DFT results

the reactant complex of the gas-phase abstraction Rh(EtCp)(chd) + F → Rh(cyclo[C(CHCH3)CHCHCHCH])(chd) + HF, doublet; chd: 1,3-cyclohexadiene
functional: ωB97M-V//ωB97X-D3(BJ)
remark: not checked against measurements
298 K enthalpy referenced to the isolated reactants: -246.2 kJ mol⁻¹

rutile titanium(IV) oxide, Au on the Ti site, m = 1 μB (q = 0) and 0 μB (q = -1), metastable geometry for q = 0 and -1
functional: HSE06
remark: one charge is never the lowest (negative U); depends on the cell's size; the host also self-traps holes; a lower state was found; such energies were too low in their lab check
vertical luminescence energy for valence-band hole capture, initial defect charge -1: 0.76 eV
vertical absorption energy for exciting a valence band electron to the defect at charge 0: 2.52 eV